First-principles data

r²SCAN run on Ir3Li [Imm2] finished: calculated band gap = 0.00 eV
r2SCAN+rVV10 run on SnPb4Se5 [R-3m], neutral Pb vacancy defect (VPb) finished: change of the net moment by a vacancy = 0.00 μB
HSE06 run on Sm2OS2 [P21/c] finished: energy of formation = -2.81 eV/atom
r²SCAN run on Cu3Ni5 [R-3m] (remark: the magnetic order is undecided) finished: net moment = 0.43 μB/atom